Within harmonic transition-state theory on RPBE//rev-vdW-DF2, CH3C(O)2CHC(CH)O* + O* -> CH3C(O)2CHC(C)O* + OH* on Ru (10-11) is found to have a log10 of the forward rate constant in s⁻¹ (200 °C, per site at unit coverages) of -3.7, a log10 of the forward rate constant in s⁻¹ (300 °C, per site at unit coverages) of -0.8, a log10 of the forward rate constant in s⁻¹ (400 °C, per site at unit coverages) of 1.3 and a log10 of the backward rate constant in s⁻¹ (300 °C, per site at unit coverages) of -0.3.
the dissociation of adsorbed MoO2Br2 into adsorbed MoO2Br and Br on NH-precovered Mo(110) (7.1 NH per nm²) (1.12 nm² cell) was studied in harmonic transition-state theory on r2SCAN+rVV10//rev-vdW-DF2 (remark: the same calculation in rev-vdW-DF2 missed its lab check on clean surfaces' barriers; the layer rearranges into a higher form than its reference, and a lower one may exist; the layer has a lower arrangement that the search missed; the search may have missed a lower arrangement of the layer; may be too fast, as any rise to the separated fragments isn't counted), where its log10 of the forward rate constant in s⁻¹ (200 °C) equals 6.2, its log10 of the forward rate constant in s⁻¹ (300 °C) equals 7.3 and its log10 of the forward rate constant in s⁻¹ (400 °C) equals 8.1.
*CH4 → *CH3 + *H over Rh(111) was studied in harmonic transition-state theory on RPBE//rev-vdW-DF2 (remark: the reactant is unbound in this method, so this means little), where its log10 of the forward rate constant in s⁻¹ (200 °C) equals 2.7, its log10 of the forward rate constant in s⁻¹ (300 °C) equals 4.1 and its log10 of the forward rate constant in s⁻¹ (400 °C) equals 5.2.
Within harmonic transition-state theory on optB88-vdW//rev-vdW-DF2, the surface step CoH(PF3)4* + H* ⟶ Co(PF3)4* + H2* on CoSi2(111) terminated by Si (remark: the same calculation in rev-vdW-DF2 missed its lab check on barriers; probably too high; only an estimate, as no saddle converged) is found to have a log10 of the forward rate constant in s⁻¹ (200 °C, per site at unit coverages) of 0.2, a log10 of the forward rate constant in s⁻¹ (300 °C, per site at unit coverages) of 3.0 and a log10 of the forward rate constant in s⁻¹ (400 °C, per site at unit coverages) of 4.9.
the reaction CH2NH2* → CH2* + NH2* on Al/Ni-terminated NiAl(110) was studied in harmonic transition-state theory on r2SCAN+rVV10//rev-vdW-DF2 (remark: the same calculation in rev-vdW-DF2 missed its lab check on barriers), where its log10 of the forward rate constant in s⁻¹ (200 °C) equals 1.5, its log10 of the forward rate constant in s⁻¹ (300 °C) equals 3.7, its log10 of the forward rate constant in s⁻¹ (400 °C) equals 5.2 and its log10 of the backward rate constant in s⁻¹ (300 °C, per site at unit coverages) equals 3.2.
Within harmonic transition-state theory on r2SCAN+rVV10//rev-vdW-DF2, the reaction Ir(MeCp)(cod)* + O* → Ir(cod)* + cyclo[C(CH3)(O)CHCHCHCH]* on Ir(211) (cod: 1,5-cyclooctadiene) (remark: the same calculation in rev-vdW-DF2 missed its lab check on barriers; the saddle is only one stage's, and another may be higher; a much lower path may exist; DFT didn't follow the whole path) is found to have a log10 of the forward rate constant in s⁻¹ (200 °C, per site at unit coverages) of -18.8, a log10 of the forward rate constant in s⁻¹ (300 °C, per site at unit coverages) of -13.3, a log10 of the forward rate constant in s⁻¹ (400 °C, per site at unit coverages) of -9.4 and a log10 of the backward rate constant in s⁻¹ (300 °C, per site at unit coverages) of -19.7.
the reaction cyclo[CH(SiH)CHCHCHCH]* → (Cp)* + SiH* on Si-terminated ZrSi2(021) (axes c < a < b) was studied in harmonic transition-state theory on r2SCAN+rVV10//rev-vdW-DF2 (remark: the same calculation in rev-vdW-DF2 missed its lab check on barriers), where its log10 of the forward rate constant in s⁻¹ (200 °C) equals 9.9, its log10 of the forward rate constant in s⁻¹ (300 °C) equals 10.7, its log10 of the forward rate constant in s⁻¹ (400 °C) equals 11.2 and its log10 of the backward rate constant in s⁻¹ (300 °C, per site at unit coverages) equals 5.0.
SiBr2Cl* → SiBrCl* + Br* on the Si-terminated tetragonal MoSi2(112) surface was studied in harmonic transition-state theory on optB88-vdW//rev-vdW-DF2 (remark: the same calculation in rev-vdW-DF2 missed its lab check on barriers), where its log10 of the forward rate constant in s⁻¹ (200 °C) equals 10.1, its log10 of the forward rate constant in s⁻¹ (300 °C) equals 10.5, its log10 of the forward rate constant in s⁻¹ (400 °C) equals 10.8 and its log10 of the backward rate constant in s⁻¹ (300 °C, per site at unit coverages) equals 7.5.
Ta(NH)F3* → TaNF3* + H* on the N-terminated ε-TaN(10-11) surface was studied in harmonic transition-state theory on r2SCAN+rVV10//rev-vdW-DF2 (remark: the same calculation in rev-vdW-DF2 missed its lab check on barriers), where its log10 of the forward rate constant in s⁻¹ (200 °C) equals 5.0, its log10 of the forward rate constant in s⁻¹ (300 °C) equals 6.4, its log10 of the forward rate constant in s⁻¹ (400 °C) equals 7.4 and its log10 of the backward rate constant in s⁻¹ (300 °C, per site at unit coverages) equals -1.9.